{"compound": "Mg₂NiO₄", "space_group": "Cmmm, #65", "method": "HSE06", "E_f [eV/atom]": -2.01}